Task: estimate the PBE0-D3(BJ) result for gaseous GeMe3(acac) (acac: acetylacetonato).
Answer: minimum Ge-C distance from the central atom to a ligand 1.932 Å, longest Ge-C bond length, centre to ligand 1.949 Å, minimum Ge-O distance from the central atom to a ligand 1.851 Å, longest Ge-O bond length, centre to ligand 2.736 Å, IAO atomic charge at the Ge center 1.23 e and net Bader charge on the Ge center 1.83 e

Task: estimate the ωB97X-D3(BJ) result for gaseous GeCp(OH)⁻ (doublet, rearranged, anion of: (cyclopentadienyl)(hydroxo)germanium).
Answer: distance between the closest pair of germanium and carbon atoms 2.288 Å and germanium–oxygen distance 1.838 Å

Task: estimate the ωB97X-D3(BJ) result for gaseous GeMe3(OPh)⁻ (doublet, anion of: trimethyl(phenoxy)germane) (remark: the ion is at best metastable).
Answer: shortest Ge–C bond length (central atom to ligand) 1.982 Å, longest center-to-ligand Ge–C distance 2.044 Å, germanium–oxygen distance 2.364 Å, smallest C–Ge–C valence angle 101 degrees, θ<sub>max</sub>(C–Ge–C) 107 degrees and θ<sub>min</sub>(C–Ge–O) 85 degrees

Task: estimate the ωB97X-D3(BJ) result for gaseous GeMe3(OH) (name: hydroxytrimethylgermane).
Answer: shortest Ge–C bond length (central atom to ligand) 1.938 Å, longest center-to-ligand Ge–C distance 1.948 Å, germanium–oxygen distance 1.798 Å, smallest C–Ge–C valence angle 111 degrees, θ<sub>max</sub>(C–Ge–C) 112 degrees and θ<sub>min</sub>(C–Ge–O) 104 degrees

Q: What does PBE0-D3(BJ) give for gaseous GeMe3(OiPr)?
A: The minimum Ge-C distance from the central atom to a ligand is 1.935 Å, the longest Ge-C bond length, centre to ligand is 1.946 Å, the d_Ge-O (central atom-ligand bond) is 1.789 Å, the IAO atomic charge at the Ge center is 1.21 e and the net Bader charge on the Ge center is 1.83 e.

Task: estimate the ωB97X-D3(BJ) result for gaseous GeMe3(O2CH)⁺ (doublet, cation of: (formato)trimethylgermane).
Answer: shortest Ge–C bond length (central atom to ligand) 1.913 Å, longest center-to-ligand Ge–C distance 2.480 Å, shortest Ge–O bond length (central atom to ligand) 1.925 Å, longest center-to-ligand Ge–O distance 2.013 Å, smallest C–Ge–C valence angle 92 degrees and θ<sub>max</sub>(C–Ge–C) 132 degrees

Q: What does PBE0-D3(BJ) give for gaseous GeMe3(NHEt)?
A: The minimum Ge-C distance from the central atom to a ligand is 1.944 Å, the longest Ge-C bond length, centre to ligand is 1.955 Å, the d_Ge-N (central atom-ligand bond) is 1.846 Å, the IAO atomic charge at the Ge center is 1.12 e and the net Bader charge on the Ge center is 1.76 e.

Q: What does PBE0-D3(BJ) give for gaseous Ge(EtCp)2?
A: The minimum Ge-C distance from the central atom to a ligand is 2.330 Å, the longest Ge-C bond length, centre to ligand is 2.759 Å, the IAO atomic charge at the Ge center is 0.57 e and the net Bader charge on the Ge center is 0.89 e.

Task: estimate the ωB97X-D3(BJ) result for gaseous Ge(allyl)2⁻ (doublet, rearranged, anion of: bis(allyl)germanium).
Answer: distance between the closest pair of germanium and carbon atoms 2.073 Å